Computed values

r2SCAN meta-GGA run on monoclinic Sc5Ge2S3 [C2/m], (010)-oriented surface (remark: on (010), next to Ge and Sc) finished: r2SCAN dissociative adsorption energy of H2 (adjacent fragments) = 0.67 eV
r2SCAN meta-GGA run on cubic LiIrGaAl [F-43m], (111)-oriented surface (remark: on the first side of (111), next to Al, Ir and Li) finished: r2SCAN dissociative adsorption energy of H2 (adjacent fragments) = -0.67 eV
r2SCAN meta-GGA run on Y3Pd3Ga8 [Immm], (001) surface (remark: on (001), nearest to Ga) finished: r2SCAN dissociative adsorption energy of H2 (adjacent fragments) = -0.63 eV
r2SCAN meta-GGA run on MoRe2As7 [I4/mmm], (112) surface (remark: on (112), next to Mo) finished: r2SCAN dissociative adsorption energy of H2 (adjacent fragments) = -0.36 eV
r2SCAN meta-GGA run on La3AlBr3 [Pm-3m], (100) surface (remark: on the La2AlBr side of (100), nearest to Al and La) finished: r2SCAN dissociative adsorption energy of H2 (adjacent fragments) = -0.24 eV
r2SCAN meta-GGA run on trigonal Mg6Ni3CdZn2Sb3Te6 [P3m1], (0001)-oriented surface (remark: on the first side of (0001), next to Cd and Ni) finished: r2SCAN dissociative adsorption energy of H2 (adjacent fragments) = -0.27 eV
r2SCAN meta-GGA run on rhombohedral Ba7Ta6O21 [R-3m], (0001)-oriented surface (remark: on the first side of (0001), next to O and Ta) finished: r2SCAN dissociative adsorption energy of H2 (adjacent fragments) = 1.86 eV
r2SCAN meta-GGA run on cubic Cu2Cr3IrSe8 [P4332], (100)-oriented surface (remark: on (100), next to Ir and Se) finished: r2SCAN dissociative adsorption energy of H2 (adjacent fragments) = -0.32 eV
r2SCAN meta-GGA run on tetragonal Mg2RhAuSb2 [I-42d], (110)-oriented surface (remark: on (110), next to Rh) finished: r2SCAN dissociative adsorption energy of H2 (adjacent fragments) = -0.58 eV
r2SCAN meta-GGA run on La2Y2NiBi3S [R3m], (01-18) surface (remark: on the Ni side of (01−18), next to Ni) finished: r2SCAN dissociative adsorption energy of H2 (adjacent fragments) = -0.65 eV
r2SCAN meta-GGA run on Ti2GeSe [Pmma], (001) surface (remark: on the Ge side of (001), next to Ge and Ti) finished: r2SCAN dissociative adsorption energy of H2 (adjacent fragments) = -0.45 eV
r2SCAN meta-GGA run on trigonal Ti2Al2C [P-3m1], (0001)-oriented surface (remark: on (0001), next to Al) finished: r2SCAN dissociative adsorption energy of H2 (adjacent fragments) = 0.04 eV
r2SCAN meta-GGA run on MnP-type rhodium monoarsenide, (011)-oriented surface (remark: on (011), next to Rh) finished: r2SCAN dissociative adsorption energy of H2 (adjacent fragments) = 0.36 eV
r2SCAN meta-GGA run on α-tetraselenium tetranitride, (100)-oriented surface (remark: on (100), next to N and Se) finished: r2SCAN dissociative adsorption energy of H2 (adjacent fragments) = 1.09 eV
r2SCAN meta-GGA run on Ba13W10O39 [R-3m], (0001) surface (remark: on the second side of (0001), next to O) finished: r2SCAN dissociative adsorption energy of H2 (adjacent fragments) = 1.72 eV
r2SCAN meta-GGA run on YNiSi3 [Cmmm], (131) surface (remark: on (131), next to Ni, Si and Y) finished: r2SCAN dissociative adsorption energy of H2 (adjacent fragments) = -0.58 eV
r2SCAN meta-GGA run on cubic Ca6SnO8 [Fm-3m], (211)-oriented surface (remark: on (211), next to Ca and O) finished: r2SCAN dissociative adsorption energy of H2 (adjacent fragments) = -0.76 eV
r2SCAN meta-GGA run on rhombohedral Li6Mg5Ni14Cu4Bi16 [R-3m], (0001)-oriented surface (remark: on (0001), next to Ni) finished: r2SCAN dissociative adsorption energy of H2 (adjacent fragments) = -0.10 eV
r2SCAN meta-GGA run on NiRhCu2ZnAl3 [R3m], (0001) surface (remark: on the first side of (0001), next to Cu and Zn) finished: r2SCAN dissociative adsorption energy of H2 (adjacent fragments) = -0.37 eV